crystal; case; functional; remark; quadrupole coupling C_Q of ¹¹⁵In [MHz]
amorphous InGaZnO4 (cooled at 270 K/ps); "In atom (bonded to 6 O; 2.03 Å from the defect) at an O vacancy (charge +2; the missing O was bonded to 3 In and 1 Ga; nearest metals In at 2.0 Å, In at 2.2 Å, Ga at 2.8 Å, In at 2.8 Å and In at 3.5 Å)"; HSE06 on r²SCAN geometries; "such values missed their lab check, which had only other elements; a learned potential made the glass; the structure isn't a minimum in HSE06; includes a lasting rearrangement of the glass"; -143